Simulation summary

Au5Ge2Bi2 (C2/m, No. 12)
functional: r²SCAN
reflectivity at 450 nm: 63 %
reflectivity at 550 nm: 64 %
reflectivity at 633 nm: 65 %
reflectivity at 650 nm: 65 %

ZrTa2Nb2 (R-3m, No. 166)
functional: r²SCAN
shortest Ta–Ta bond length: 2.78 Å
minimum tantalum–niobium bond distance d_min: 2.87 Å
minimum zirconium–niobium bond distance d_min: 2.90 Å